Simulation summary

* unsaturated bond on a Ga atom bonded to three As atoms, close to the interface of Al$_2$O$_3$ on In$_{0.5}$Ga$_{0.5}$As(110), 0.8 Å into the In0.5Ga0.5As from interface 2, the lower (110) face of In0.5Ga0.5As against Al2O3, total charge +1, reaction: Ga-H + H in a bond of the channel → bare Ga + H2: r²SCAN (remark: one path at one site in one model; the bonds that change differ from those named; only H's modes are counted; not checked against measurements) zero-point vibrational energy (ZPVE) correction to the forward barrier height, with H -0.106 eV, zero-point energy contribution to the forward reaction barrier for deuterium -0.075 eV, change in reverse barrier height due to zero-point energy, H case -0.085 eV, zero-point correction to the reverse barrier with deuterium -0.060 eV, zero-point energy of the products minus that of the reactants, with hydrogen -0.021 eV, change in reaction energy due to zero-point energy, deuterated -0.015 eV
* near-interface Ge dangling bond with three Ge back-bonds at GeO$_2$/Ge(001), 0.9 Å into the Ge from interface 1, total charge 0, reaction: Ge-H + HCl → Ge-Cl + H2: r²SCAN (remark: one path at one site in one model; only H's modes are counted; not checked against measurements) zero-point vibrational energy (ZPVE) correction to the forward barrier height, with H -0.076 eV, zero-point energy contribution to the forward reaction barrier for deuterium -0.054 eV, change in reverse barrier height due to zero-point energy, H case -0.075 eV, zero-point correction to the reverse barrier with deuterium -0.053 eV, zero-point energy of the products minus that of the reactants, with hydrogen -0.001 eV, change in reaction energy due to zero-point energy, deuterated -0.001 eV
* near-interface oxygen vacancy in a-HfO$_2$/a-SiO$_2$, 0.6 Å into the amorphous HfO2 from interface 2, total charge 0, reaction: the O vacancy + H2 → 2 H on its cations: r²SCAN (remark: one path at one site in one model; only H's modes are counted, with one too many at the saddle; not checked against measurements) zero-point vibrational energy (ZPVE) correction to the forward barrier height, with H 0.009 eV, zero-point energy contribution to the forward reaction barrier for deuterium 0.007 eV, change in reverse barrier height due to zero-point energy, H case -0.001 eV, zero-point correction to the reverse barrier with deuterium 0.000 eV, zero-point energy of the products minus that of the reactants, with hydrogen 0.010 eV, change in reaction energy due to zero-point energy, deuterated 0.007 eV
* non-defective Zn–O bond near the interface of amorphous Al$_2$O$_3$ on the ZnO(11$\bar{2}$0) surface, 0.1 Å into the ZnO from interface 1, total charge 0, reaction: Zn-O + H2 → Zn-H + H-O: r²SCAN (remark: one path at one site in one model; the reactants have a lower arrangement; only H's modes are counted, with one too many at the saddle; not checked against measurements) zero-point vibrational energy (ZPVE) correction to the forward barrier height, with H 0.027 eV, zero-point energy contribution to the forward reaction barrier for deuterium 0.019 eV, change in reverse barrier height due to zero-point energy, H case -0.011 eV, zero-point correction to the reverse barrier with deuterium -0.008 eV, zero-point energy of the products minus that of the reactants, with hydrogen 0.037 eV, change in reaction energy due to zero-point energy, deuterated 0.026 eV
* Si dangling bond with two Si and one O back bonds near the Si(001)/Al$_2$O$_3$ interface, 0.6 Å into the Si from interface 2, the lower (001) face of Si against Al2O3, total charge 0, reaction: Si-H → bare Si + H on a nearby anion: r²SCAN (remark: one path at one site in one model; only H's modes are counted; the same calculation in HSE06 missed its lab check) zero-point vibrational energy (ZPVE) correction to the forward barrier height, with H -0.079 eV, zero-point energy contribution to the forward reaction barrier for deuterium -0.056 eV, change in reverse barrier height due to zero-point energy, H case -0.167 eV, zero-point correction to the reverse barrier with deuterium -0.118 eV, zero-point energy of the products minus that of the reactants, with hydrogen 0.087 eV, change in reaction energy due to zero-point energy, deuterated 0.062 eV
* SiO2 on Si0.75Ge0.25(001) strained to Si, Si dangling bond (backed by two Si and one Ge, a model of the Pb1 centre) near the interface, 1.0 Å into the Si0.75Ge0.25 from interface 1, total charge 0, reaction: Si-H + NH3 → Si-NH2 + H2: r²SCAN (remark: one path at one site in one model; the bonds that change differ from those named; an end point may not be fully relaxed; only H's modes are counted, with one too many at the saddle; not checked against measurements) zero-point vibrational energy (ZPVE) correction to the forward barrier height, with H -0.035 eV, zero-point energy contribution to the forward reaction barrier for deuterium -0.025 eV, change in reverse barrier height due to zero-point energy, H case 0.128 eV, zero-point correction to the reverse barrier with deuterium 0.090 eV, zero-point energy of the products minus that of the reactants, with hydrogen -0.163 eV, change in reaction energy due to zero-point energy, deuterated -0.115 eV
* a regular Si-O bond near the interface of HfO2/nitrided SiO2 on Si(001), 1.4 Å into the amorphous SiO2 from interface 2, the first interface of SiO2 with HfO2, total charge 0, reaction: Si-O + H2 → Si-H + H-O: r²SCAN (remark: one path at one site in one model; an end point may not be fully relaxed; the path dips below its start; the reactants have a lower arrangement; only H's modes are counted, with one too many at the saddle; not checked against measurements) zero-point vibrational energy (ZPVE) correction to the forward barrier height, with H 0.080 eV, zero-point energy contribution to the forward reaction barrier for deuterium 0.056 eV, change in reverse barrier height due to zero-point energy, H case -0.099 eV, zero-point correction to the reverse barrier with deuterium -0.070 eV, zero-point energy of the products minus that of the reactants, with hydrogen 0.179 eV, change in reaction energy due to zero-point energy, deuterated 0.127 eV
* O vacancy near the interface of SiO$_2$ on polar 4H-SiC surfaces, 1.2 Å into the amorphous SiO2 from interface 2, the C face, (000-1), of 4H-SiC against SiO2, total charge 0, reaction: Si-Si + H2O → Si-OH + H-Si: r²SCAN (remark: one path at one site in one model; the top is that of the reactants' approach, before the bond breaks; the bond breaks after this top; only H's modes are counted, with one too many at the saddle; not checked against measurements) zero-point vibrational energy (ZPVE) correction to the forward barrier height, with H 0.000 eV, zero-point energy contribution to the forward reaction barrier for deuterium 0.000 eV, change in reverse barrier height due to zero-point energy, H case 0.064 eV, zero-point correction to the reverse barrier with deuterium 0.045 eV, zero-point energy of the products minus that of the reactants, with hydrogen -0.064 eV, change in reaction energy due to zero-point energy, deuterated -0.046 eV
* non-defective Al–Sn bond near the interface of amorphous Al$_2$O$_3$ on the SnO(001) surface, 0.7 Å into the SnO from interface 1, total charge 0, reaction: Al-Sn + NH3 → Al-NH2 + H-Sn: r2SCAN+rVV10 (remark: one path at one site in one model; may include a change elsewhere in the stack; only H's modes are counted; not checked against measurements) zero-point vibrational energy (ZPVE) correction to the forward barrier height, with H -0.185 eV, zero-point energy contribution to the forward reaction barrier for deuterium -0.131 eV, change in reverse barrier height due to zero-point energy, H case -0.051 eV, zero-point correction to the reverse barrier with deuterium -0.036 eV, zero-point energy of the products minus that of the reactants, with hydrogen -0.134 eV, change in reaction energy due to zero-point energy, deuterated -0.095 eV